Calculated properties

crystal & space group & case & method & surface energy [J/m2] \\
\hline
Mn2Fe2Co & R3m & (11-20) surface, 7.3 Å film & SevenNet-l3i5 (machine-learned potential) & 2.4 \\